First-principles data

| Compound | Symmetry | Case | Functional | Remark | Result |
|---|---|---|---|---|---|
| LiSn3Se4 | I4/mmm | (001) surface | RPBE | - | adsorption energy of CO by RPBE -0.14 eV; adsorption energy of COOH by RPBE 0.06 eV; adsorption energy of CO less that of COOH by RPBE -0.20 eV |
| Cu4GaP10 | R3m | (0001) surface | RPBE | - | adsorption energy of CO by RPBE -0.69 eV |
| Zr6CN2 | #12 | (131) surface | RPBE | - | adsorption energy of CO by RPBE -3.64 eV |
| potassium palladium phosphide (K3Pd3P2) | #166 | (0001) surface | RPBE | relaxed again to a volume 10% larger than its try's | adsorption energy of CO by RPBE -0.798 eV |
| manganese ruthenium antimonide (MnRuSb6) | #12 | (100) surface, slab: large | RPBE | - | adsorption energy of CO by RPBE -0.82 eV |
| CsAlO2 | Fd-3m | (111) surface | RPBE | - | adsorption energy of CO by RPBE -0.33 eV; adsorption energy of H2O by RPBE -0.80 eV; adsorption energy of CO less that of H2O by RPBE 0.48 eV |